Computed values

Mg2ScY3 (No. 123)
functional: DFT (r2SCAN)
enthalpy of formation: -0.06 eV per atom

Cu5SbTi (No. 123)
functional: DFT-PBEsol
enthalpy of formation: 0.12 eV per atom

CHfNi (No. 189)
functional: hybrid DFT (HSE06)
remark: doubtful: it includes the strain energy of another functional's geometry
enthalpy of formation: -0.38 eV per atom

Pt2S3Se3Zr (No. 156)
functional: optB88-vdW
enthalpy of formation: -0.83 eV per atom

Ni2PdRu (No. 123)
functional: r2SCAN+rVV10
remark: doubtful: a missing or small moment may come from starting with too little spin, or none
enthalpy of formation: 0.25 eV per atom

AgAl3CuNiZr3 (No. 174)
functional: vdW-DF2
enthalpy of formation: -0.44 eV per atom

Sr8BaLaZn2 (I4/mmm)
functional: DFT (r2SCAN)
enthalpy of formation: 0.01 eV per atom

Br6GeNa2Sn (No. 146)
functional: WC
remark: doubtful: it includes the strain energy of another functional's geometry
enthalpy of formation: -1.12 eV per atom

Au3CaLu2 (No. 123)
functional: PET-MAD-S 1.6 (machine-learned potential)
enthalpy of formation: -0.88 eV per atom

CuRh2Ta (No. 47)
functional: OFR2
enthalpy of formation: -0.41 eV per atom

CuGaMg2Te4 (No. 121)
functional: PET-OMAD-S (machine-learned potential)
enthalpy of formation: -0.49 eV per atom

InN2Sc (No. 129)
functional: DFT (r2SCAN)
enthalpy of formation: -1.06 eV per atom